DFT results

compound, space group, system, functional, remark, result
In2 Mg3 Sc3, No. 6, -, r2SCAN meta-GGA, "metallic, and in good metals electrons carry most of the heat", ratio of bulk modulus to shear modulus 2.10; longitudinal speed of sound 4.88 km s⁻¹; transverse speed of sound 2.63 km s⁻¹; average speed of sound 2.94 km s⁻¹; Debye temperature TD 311 K; lower limit of lattice thermal conductivity 0.71 W/m·K
Fe4 Ir3 Rh2, No. 12, -, r2SCAN meta-GGA, -, D(EF) 0.61 per eV per atom
Al3 Hf12 Ti1, No. 123, -, r2SCAN meta-GGA, -, D(EF) 0.94 per eV per atom
Mo3 V1, No. 71, -, r2SCAN meta-GGA, -, shear modulus μ 112 GPa; Young's modulus 293 GPa; negative ratio of transverse to axial strain 0.31; mass density 9.38 g/cm^3; bulk modulus (K) 256 GPa; universal anisotropy index (5G_V/GR + KV/KR − 6) 0.40
C13H8Cl2O, No. 15, -, r²SCAN+rVV10, -, average atomic basin volume of carbon from Bader analysis 10.4 Å³; average atomic basin volume of hydrogen from Bader analysis 5.8 Å³; average atomic basin volume of oxygen from Bader analysis 17.4 Å³; average atomic basin volume of chlorine from Bader analysis 30.3 Å³
Ca8Ir2Cu, Cm, -, r2SCAN meta-GGA, -, second-order elastic constant C44 13.7 GPa; second-order elastic constant C55 14.7 GPa; second-order elastic constant C66 7.6 GPa; second-order elastic constant C15 -8.6 GPa; second-order elastic constant C25 -1.0 GPa; second-order elastic constant C35 2.6 GPa
Eu5 Mn2 O12, No. 12, -, HSE06 hybrid DFT, -, calculated band gap 0.00 eV
HfNi2B2, I4/mmm, -, r2SCAN meta-GGA, -, orbital-resolved DOS at EF for Hf 5d (eV⁻¹ per Hf atom) 0.50; orbital-resolved DOS at EF for Ni 3d (eV⁻¹ per Ni atom) 0.68; orbital-resolved DOS at EF for B 2p (eV⁻¹ per B atom) 0.26
VWB2, Amm2, -, r2SCAN meta-GGA, -, orbital-resolved DOS at EF for V 3d (eV⁻¹ per V atom) 0.98; orbital-resolved DOS at EF for W 5d (eV⁻¹ per W atom) 0.51; orbital-resolved DOS at EF for B 2p (eV⁻¹ per B atom) 0.076
Cd1 F12 Pd3 Rb2, No. 12, -, HSE06 hybrid DFT, -, calculated band gap 0.00 eV
YAg5Al7, Imm2, -, r2SCAN meta-GGA, -, reflectivity (450 nm) 65 %; reflectivity (550 nm) 62 %; reflectivity (633 nm) 63 %; reflectivity (650 nm) 62 %
MgPt4, I4/m, -, r2SCAN meta-GGA, -, reflectivity (450 nm) 65 %; reflectivity (550 nm) 65 %; reflectivity (633 nm) 65 %; reflectivity (650 nm) 65 %
Fr2NaPmCl6, Fm-3m, -, HSE06 hybrid DFT, 4f levels left out, "calculated minimum direct energy gap 6.36 eV; calculated SOC-corrected band gap 6.29 eV; calculated direct gap Eg,dir with spin-orbit coupling included 6.29 eV"
La3Pd6Sn5, Pmmn, 119Sn Mössbauer spectrum, r2SCAN meta-GGA, -, ⟨δ⟩ relative to CaSnO3 or SnO2 1.84 mm/s
Li2 Rb2 Te4 Zr1, No. 21, -, r²SCAN+rVV10, -, energy above the hull (EAH) 9 meV atom⁻¹; E_coh per atom 3.52 eV/atom; mass density 4.13 g/cm^3; formation enthalpy with spin-orbit coupling -1.191 eV/atom
Dy3 Li4 S8 Sc1, No. 166, -, r²SCAN shifted to the HSE06 gap, 4f levels left out, calculated E_onset − Eg 0.92 eV; photon energy hν at the 10 per micron onset of direct absorption 3.82 eV; direct-transition absorption coefficient α(589 nm) 0.00 per μm; ideal solar cell efficiency for a 0.5 μm thick absorber with direct absorption only 1.4 %
Ho2 Rh3 Sn5, No. 36, -, r2SCAN meta-GGA, -, D(EF) 0.39 per eV per atom
Ru2 Sm5, No. 15, -, r2SCAN meta-GGA, -, orbital-resolved DOS at EF for Sm 5d (eV⁻¹ per Sm atom) 0.80; orbital-resolved DOS at EF for Ru 4d (eV⁻¹ per Ru atom) 0.35
Pt5 Si4 Sr2, No. 69, -, r2SCAN meta-GGA, -, imaginary part of the interband dielectric function at 0.5 eV 79; imaginary part of the interband dielectric function at 0.75 eV 40; imaginary part of the interband dielectric function at 1 eV 22; imaginary part of the interband dielectric function at 1.25 eV 19; imaginary part of the interband dielectric function at 1.5 eV 14; imaginary part of the interband dielectric function at 2 eV 11
Ag2 Gd1 Zn3, No. 191, -, r2SCAN meta-GGA, -, wavelength of the reflectance dip 450 nm; reflectance at the local minimum of the reflection spectrum 37 %
ordered Mg3In0.8Ga0.2, No. 123, -, r2SCAN meta-GGA, -, lightness (L*) 92; color coordinate a* 2; CIELAB b* -1; colour coordinate C* (CIELAB) 2
Rb3 Sc1 Te6 Th2, No. 12, -, r²SCAN+rVV10, -, orbital-resolved DOS at EF for Sc 3d (eV⁻¹ per Sc atom) 1.64; orbital-resolved DOS at EF for Th 6d (eV⁻¹ per Th atom) 1.56; orbital-resolved DOS at EF for Th 5f (eV⁻¹ per Th atom) 0.41; orbital-resolved DOS at EF for Te 5s (eV⁻¹ per Te atom) 0.005; orbital-resolved DOS at EF for Te 5p (eV⁻¹ per Te atom) 0.089
K4AmO4, C2/m, -, HSE06 hybrid DFT, -, calculated minimum direct energy gap 1.47 eV
Pu4Cl5F4, I4/m, -, r²SCAN+U, -, maximum ρλ over the transport axes 178 ×10⁻¹⁶ Ω m²; spin polarization P of the electric current 100 %
Ca3 O12 Si3 Y2, No. 230, -, r2SCAN meta-GGA, -, mean Bader charge on calcium atoms 1.63 e; mean Bader charge on yttrium atoms 2.26 e; mean Bader charge on silicon atoms 3.30 e; mean Bader charge on oxygen atoms -1.61 e
Li3 Np1 Te6 Y2, No. 12, -, r²SCAN+rVV10, -, absolute value of the spin moment μS at the Np site (SOC included) 3.69 μB; net spin moment μS from a spin-orbit calculation 3.88 μB per formula unit
Ge1 La1 Pd2, No. 62, -, r2SCAN meta-GGA, -, orbital-resolved DOS at EF for La 5d (eV⁻¹ per La atom) 0.51; orbital-resolved DOS at EF for La 4f (eV⁻¹ per La atom) 0.057; orbital-resolved DOS at EF for Pd 4d (eV⁻¹ per Pd atom) 0.19; orbital-resolved DOS at EF for Ge 4s (eV⁻¹ per Ge atom) 0.020; orbital-resolved DOS at EF for Ge 4p (eV⁻¹ per Ge atom) 0.45
Rb2SiOS2, C2/m, -, r²SCAN+rVV10, -, mh at 11° to [100] 5.1 m_0; mh* along b 9.6 m_0; m* of holes at 11° from the normal to (001) 11 m_0
C15H8N2OS, P21, -, r²SCAN+rVV10, -, C 2p orbital occupancy per atom 2.7; C 2p-band center vs. VBM (occupied states) -4.89 eV; H 1s orbital occupancy per atom 0.7; H 1s-band center vs. VBM (occupied states) -5.81 eV; O 2p orbital occupancy per atom 4.5; O 2p-band center vs. VBM (occupied states) -3.66 eV
K1 Pa1 Pd1 Te3, No. 63, -, r²SCAN+rVV10, -, atomic volume 30.6 Å^3/atom
CuGa2S4, P-42m, -, r2SCAN meta-GGA, -, shear modulus μ 25.4 GPa; Young's modulus 66.2 GPa; negative ratio of transverse to axial strain 0.30; mass density 3.88 g/cm^3; bulk modulus (K) 55.5 GPa; universal anisotropy index (5G_V/GR + KV/KR − 6) 1.9
Au3 Ca8 Rh2, No. 65, -, r2SCAN meta-GGA, -, imaginary part of the interband dielectric function at 3 eV 5.0; imaginary part of the interband dielectric function at 5 eV 4.0